Computed values

* wurtzite aluminium nitride (P63mc), Al-site Si neighboring Al-site B (Si_Al–B_Al), charge 0, spin 1/2, about C1 symmetry, nucleus: Al with 4 N at 1.88 to 1.93 Å, 2.48 Å from the atom with the most spin: r2SCAN on HSE06 geometries (remark: the isotropic part lacks core polarization) isotropic hyperfine parameter a for ²⁷Al -12.1 MHz, ²⁷Al dipolar hyperfine coupling b (A_∥ = a_iso + 2b) 5.49 MHz
* α-aluminum(III) oxide (R-3c), Al-site Na (Na_Al), charge 0, spin 1, about C1 symmetry, nucleus: Al with 6 O at 1.78 to 2.03 Å, 1.96 Å from the atom with the most spin, mean of 2 alike: r2SCAN on HSE06 geometries (remark: the isotropic part lacks core polarization) isotropic hyperfine parameter a for ²⁷Al -6.76 MHz, ²⁷Al dipolar hyperfine coupling b (A_∥ = a_iso + 2b) 0.37 MHz